Calculations on ordered Zr0.25Ti0.75O2 [P-4m2] (ε_[110] = +1.5%, uniaxial) with GFN1-xTB (tight binding) yield a V/N of 11.0 Å^3/atom.

Calculations on Li6ZnCl8 [Fm-3m] with DFT-PBE yield a V/N of 18.3 Å^3/atom.

Calculations on AgPbSn [Fmmm] with r²SCAN+rVV10 yield a DOS within ~0.2 eV of E_F of 0.383 states/eV per atom.

With PBE+D3(BJ), we obtain for ordered Cd0.75Zn0.25Se [P3m1] a reciprocal of the direction-averaged inverse hole effective mass of 0.202 m0.